formula	system	method	strain energy per atom [meV per atom]	shear stress component [GPa]
δ2-MoN	+1.5% [0001]/[11-20] shear strain	MACE-MPA-0 (machine-learned potential)	1.373	2.942